DFT results

Formula, Space group, Theory, Result, lab value
trigonal InB₂NSb₂, #156, r2SCAN meta-GGA, theoretical density 6.181 g/cc; ⟨d_NN⟩ 2.014 angstrom; lattice parameter a 3.667 angstrom; c 9.089 angstrom; ⟨d⟩ from the In site to its 3 NNs 2.240 angstrom, -
scheelite-type strontium molybdate, -, HSE06 hybrid DFT, lattice parameter a 5.427 angstrom; c 12.06 angstrom; theoretical density 4.629 g/cc; ⟨d_NN⟩ 1.903 angstrom; minimum distance from O to its nearest neighbors 1.763 angstrom; maximum distance from O to its first-shell neighbors 1.763 angstrom, "a = 5.38, c = 11.98 Å (H0_4 type), density 4.662 g/cm³ (298 K)"